Formula	Space group	System	Method	Remark	E_form [eV]
Sr4As2Te	I41/amd, no. 141	neutral tellurium-on-arsenic antisite defect (Te_As), 28-atom cell, from the pure elements	optB86b-vdW	doubtful: it includes the strain energy of another functional's geometry	-0.29
Ta2Mo2Se7Te	Pm, no. 6	neutral molybdenum-site vacancy (V_Mo) (next to 5 Se and 1 Te), 24-atom cell, from the pure elements	rVV10	-	2.68